NbPt2 (Immm, #71), temperature: 300 K by r²SCAN => frequency below which phonons contribute 50% of κ_L 83 cm-1, frequency below which phonons contribute 90% of κ_L 179 cm-1
Sr2CaTe3 (Immm), at 600 K by r2SCAN+rVV10 => frequency below which phonons contribute 50% of κ_L 50 cm-1, frequency below which phonons contribute 90% of κ_L 90 cm-1
Sr3Ta2O8 (C2/c), at 600 K by r²SCAN => frequency below which phonons contribute 50% of κ_L 42 cm-1, frequency below which phonons contribute 90% of κ_L 143 cm-1
CaMg5P4 (P-3m1, #164), temperature: 600 K by r²SCAN => frequency below which phonons contribute 50% of κ_L 88 cm-1, frequency below which phonons contribute 90% of κ_L 266 cm-1